Computed values

Within PBEsol, Ca5AsP7 (#8) is found to have a longitudinal speed of sound in a polycrystal of 6.159 km/s, a transverse speed of sound in a polycrystal of 3.703 km/s and an elastic Debye temperature of 434.6 K.